DFT results

According to r²SCAN+rVV10 with PBEsol's Born charges and ε∞, the anatase polymorph of TiO2 with 1 Y and 1 Ta incorporated substitutionally at Ti sites for every 8 formula units (lowest-energy configuration found, relaxed to zero stress, space group P1, parent anatase axes with a ≤ b, single domain at 0 K and constant strain) (remark: this method missed its lab check; the cell is polar, so this may be a frozen ferroelectric's response) has a secant permittivity along a between ±1 MV/cm of 52.6, a dielectric polarisation induced along a by a 1 MV cm⁻¹ field in the lower-permittivity sense of 4.52 μC/cm2, an energy storage density at 1 MV/cm along the a axis, in the stiffer sense of 2.23 J/cm³, a change in a-axis polarization from 0 to 1 MV/cm for the field polarity with the larger response of 4.63 μC/cm2 and an energy stored per unit volume at 1 MV/cm along a, in the more easily polarised sense of 2.31 J/cm³.

At the ωB97M-V//ωB97X-D3(BJ) level, gaseous SbOF2 (name: difluorooxoantimony) (remark: not checked against measurements) shows a vertical ionization energy of 11.63 eV, a VEA of 3.39 eV, an adiabatic electron affinity of 3.81 eV and a vertical detachment energy (VDE) of the anion of 4.16 eV.

According to scalar-relativistic r²SCAN, a neutral Ne atom interacting with a neutral Ru atom in vacuum (lowest electronic state found, classical scattering, repulsive part of the potential, vs. center-of-mass energy) (remark: not checked against measurements) has a momentum-transfer cross section at 100 eV of 3.12 Å², a momentum-transfer cross section at 300 eV of 1.80 Å², a momentum-transfer cross section at 1000 eV of 0.915 Å² and a momentum-transfer cross section at 3000 eV of 0.429 Å².

According to DFT (r2SCAN), palladium-on-aluminum-site plus aluminum monovacancy pair in trigonal Pd2Al3 (space group P-3m1) (remark: this method missed its lab check on diffusion in compounds; its lowest form is 2 × Al vacancy plus Pd interstitial) has a defect formation energy (effective), E_f^eff, for the on-stoichiometry crystal at 300 °C of 4.08 eV.